Ga3P2N (No. 9) by PBE -> V/N 17.7 A^3/atom
Hg6SeS2Te3 (No. 157) by PBE+D3(BJ) -> lowest optical phonon frequency at Γ (imaginary shown as negative) 11.11 cm^-1
AlGaInP3 (No. 44) by PBEsol -> density 3.852 g/cc, ⟨d_NN⟩ 2.397 angstrom, unit cell dimension a 3.948 angstrom, lattice parameter b 3.956 angstrom, unit-cell parameter c 16.81 angstrom, average P-site bond length (4 nearest neighbors) 2.424 angstrom
GaAs (gallium arsenide) by PET-OMAD-S (machine-learned potential) -> H_V (empirical estimate) 5.666 GPa, polycrystalline longitudinal sound velocity 4.637 km s⁻¹, aggregate shear-wave velocity V_S 2.664 km s⁻¹, Debye temperature derived from elastic moduli 311.1 K [expt.: microindentation hardness = 721 kgf/mm², longitudinal speed of sound = 5150 m/s, transverse speed of sound = 3.35 km/s (single crystal, 300 K, piezoelectrically active shear mode), Debye temperature = 344 K (cubic)]